Calculated properties

HSE06 (relaxed in HSE06) predicts that Cl on O's site in amorphous In-Ga-Zn oxide (In:Ga:Zn = 1:3:2) (at an O site originally bonded to Ga at 1.84 Å, Zn at 1.98 Å, Ga at 2.01 Å, Zn at 2.16 Å, Fermi level at the conduction band minimum, against ½Cl2 and ½O2) (remark: a learned potential made the glass; not checked against measurements; one site in one model; a lower form of another sort isn't counted) has a formation energy (charge +1) of 3.15 eV.

RPBE//rev-vdW-DF2 gives the reaction CH3C(CH2)(CH3)NH2* + O* → CH3C(CH)(CH3)NH2* + OH* on Mo(110) (remark: not checked against measurements) a reaction energy (each species adsorbed separately) of 0.62 eV.

rev-vdW-DF2 predicts that CH3CH(CH3)NCHCHNC(CH)CH3(a) → CH3CH(CH3)NCCHNC(CH)CH3(a) + H(a) on CoAl(110)-Al/Co (remark: not checked against measurements; the program warned about an electronic state) has a reaction energy (each species adsorbed separately) of -0.47 eV.

r2SCAN+rVV10 gives the ligand transfer F* + SiCl2(CH3)2 → Cl* + SiFCl(CH3)2, which hands Cl to a top Mg atom (originally bonded to 5 F) on MgF2(110) facet (1.58 nm² cell) a Cl-Mg distance at the transition state (a bond that the reaction forms) of 2.62 Å, a Si-F distance at the transition state (a bond that the reaction forms) of 2.30 Å, a Si-Cl distance at the transition state (a bond that the reaction breaks) of 2.24 Å and a lower bound on the transition state's imaginary frequency of 107 cm-1.

r2SCAN predicts that a freestanding 3.04 nm (100) film of Cu (Fm-3m, #225) (17 atomic layers, 300 K, current along [011], by projection on atomic spheres) has a share of the ballistic conductance (layer 1 from the top) of 5.5 %, a share of the ballistic conductance (layer 2 from the top) of 5.8 %, a share of the ballistic conductance (layer 3 from the top) of 6.0 %, a share of the ballistic conductance (layer 4 from the top) of 6.1 %, a share of the ballistic conductance (layer 5 from the top) of 5.9 % and a share of the ballistic conductance (layer 6 from the top) of 6.0 %.

HSE06-D3(BJ)//r2SCAN+rVV10 gives the reaction OH* + CF3COOH → O2CCF3* + H2O (surface group's replacement) on α-cristobalite SiO2(101) with 4.9 single silanols per nm² (1.63 nm² cell) (remark: not checked against measurements; a higher saddle may lie on the way; the saddle covers only a later part of the step) an activation barrier (from the adsorbed state) of 1.09 eV, a transition-state energy (relative to the separated reactants) of 0.23 eV and a reverse barrier (from the adsorbed products) of 0.66 eV.

r2SCAN+rVV10 gives the reaction O(g) → O(surface) on O-covered Ru(10-10) at a coverage of 6.5 O atoms/nm², starting from the clean surface (0.92 nm² cell) (remark: this method missed its lab check; r2SCAN+rVV10's magnetism here may be an artefact) a mean reaction energy (from zero up to this coverage) of -5.69 eV.

HSE06 on r2SCAN geometries predicts that a Zn atom (bonded to 3 O; to 4 O without the defect; 2.36 Å from the defect) at interstitial H (charge -1; as a hydroxyl; nearest metals Ga at 2.3 Å, Zn at 2.4 Å, Zn at 2.5 Å, Zn at 2.6 Å and Zn at 2.6 Å) in amorphous mixed oxide of indium, gallium and zinc in the atomic proportions 1:3:6 (remark: such values missed their lab check; a learned potential made the glass; metals trap two of the electrons, and in HSE06 such forms are almost never as stable as charge +1; includes a lasting rearrangement of the glass) has a quadrupole coupling C_Q of ⁶⁷Zn of 10.2 MHz.